Crystal	Symmetry	Method	Remark	E_mix (ref. SrCl₂ and BaCl₂, both Fm3̄m) [meV per atom]
BaSrCl4	P4/mmm	revTPSS	doubtful: it includes the strain energy of another functional's geometry	7.152